{"compound": "VSi2O6(001)", "space_group": "C2/c, No. 15", "system": "10.0 Å thick", "method": "CHGNet 0.3.0 (machine-learned potential)", "surface energy per unit area [J m-2]": 1.0}
{"compound": "Cd3Zn2S3Te2(010)", "space_group": "Cm, No. 8", "system": "4.2 Å thick", "method": "PET-OMat-S (machine-learned potential)", "surface energy per unit area [J m-2]": 0.2}
{"compound": "SrAgIn(10-10)", "space_group": "P-62m, No. 189", "system": "13.5 Å thick", "method": "DFT (PBEsol)", "surface energy per unit area [J m-2]": 0.8}
{"compound": "Mn2NiAl3(110)", "space_group": "P4/mmm, No. 123", "system": "3.9 Å thick", "method": "SevenNet-0 (machine-learned potential)", "surface energy per unit area [J m-2]": 1.8}
{"compound": "Hg3SSe2(100)", "space_group": "Cmc21, No. 36", "system": "12.8 Å thick", "method": "HSE06 hybrid DFT", "remark": "doubtful: it includes the strain energy of another functional's geometry", "surface energy per unit area [J m-2]": 0.1}
{"compound": "BaCu2In(11-20)", "space_group": "R-3m, No. 166", "system": "4.5 Å thick", "method": "r2SCAN meta-GGA", "surface energy per unit area [J m-2]": 0.8}
{"compound": "SbVO4(001)", "space_group": "P21/c, No. 14", "system": "5.2 Å thick", "method": "SevenNet-0 (machine-learned potential)", "remark": "not the ground state", "surface energy per unit area [J m-2]": 0.8}
{"compound": "Ta2RuAl3(10-10)", "space_group": "P63/mmc, No. 194", "system": "13.3 Å thick", "method": "HSE06 hybrid DFT", "remark": "doubtful: it includes the strain energy of another functional's geometry", "surface energy per unit area [J m-2]": 2.0}
{"compound": "BaSrRhGe(11-20)", "space_group": "R3m, No. 160", "system": "6.5 Å thick", "method": "HSEsol+SOC", "remark": "doubtful: it includes the strain energy of another functional's geometry", "surface energy per unit area [J m-2]": 0.6}
{"compound": "K2LiScCl6", "space_group": "I4/m", "system": "(100) surface, 10.3 Å film", "method": "r2SCAN meta-GGA", "surface energy per unit area [J m-2]": 0.3}
{"compound": "Ti2IrO5", "space_group": "C2/m", "system": "(100) surface, 9.6 Å film", "method": "DFT (PBEsol)", "surface energy per unit area [J m-2]": 0.5}
{"compound": "L12 FePd3(311)", "space_group": "Pm-3m, No. 221", "system": "4.6 Å thick", "method": "AM05", "remark": "doubtful: it includes the strain energy of another functional's geometry", "surface energy per unit area [J m-2]": 2.0}
{"compound": "NbCuAl", "space_group": "I4mm", "system": "(110) surface, 16.2 Å film", "method": "HSE06 hybrid DFT", "remark": "doubtful: it includes the strain energy of another functional's geometry", "surface energy per unit area [J m-2]": 1.9}
{"compound": "ScAg8Zn2", "space_group": "C2/m", "system": "(110) surface, 11.9 Å film", "method": "PET-OMAD-S (machine-learned potential)", "surface energy per unit area [J m-2]": 1.4}
{"compound": "SrOsO3(001)", "space_group": "C2/m, No. 12", "system": "12.3 Å thick", "method": "r2SCAN+rVV10", "surface energy per unit area [J m-2]": 1.1}
{"compound": "TaPd2(001)", "space_group": "I4/mmm, No. 139", "system": "12.5 Å thick", "method": "PET-MAD-S 1.6 (machine-learned potential)", "surface energy per unit area [J m-2]": 2.0}
{"compound": "Pt4Cu5(001)", "space_group": "I4/mmm, No. 139", "system": "7.6 Å thick", "method": "r2SCAN+SOC", "remark": "doubtful: it includes the strain energy of another functional's geometry", "surface energy per unit area [J m-2]": 2.0}
{"compound": "Zr8CN2(010)", "space_group": "C2/m, No. 12", "system": "11.5 Å thick", "method": "DFT (PBEsol)", "surface energy per unit area [J m-2]": 2.0}
{"compound": "NiCuAl(110)", "space_group": "I4mm, No. 107", "system": "4.1 Å thick", "method": "DFT (PBEsol)", "surface energy per unit area [J m-2]": 1.7}
{"compound": "NiSnSb(0001)", "space_group": "R-3m, No. 166", "system": "21.1 Å thick", "method": "rMS-RPBEl", "surface energy per unit area [J m-2]": 0.4}
{"compound": "MgAuZn2(100)", "space_group": "I4/mmm, No. 139", "system": "4.0 Å thick", "method": "HSE06 hybrid DFT", "remark": "doubtful: it includes the strain energy of another functional's geometry", "surface energy per unit area [J m-2]": 0.9}
{"compound": "Mg4YAg(001)", "space_group": "Pmma, No. 51", "system": "15.3 Å thick", "method": "DFT (PBEsol)", "surface energy per unit area [J m-2]": 1.0}
{"compound": "SrMg2Rh(11-20)", "space_group": "R3m, No. 160", "system": "4.6 Å thick", "method": "PET-MAD-S 1.6 (machine-learned potential)", "surface energy per unit area [J m-2]": 0.6}
{"compound": "Pd8As2P(100)", "space_group": "C2/m, No. 12", "system": "20.2 Å thick", "method": "r2SCAN meta-GGA", "surface energy per unit area [J m-2]": 1.1}